Crystal  Symmetry  Theory  Remark  Excess enthalpy over a mechanical mixture of I-42m Ga4NAs2Sb and I-42m Ga4NP2Sb [meV per atom]
Ga8N2As3PSb2  C2  HSEsol  doubtful: it includes the strain energy of another functional's geometry  0.168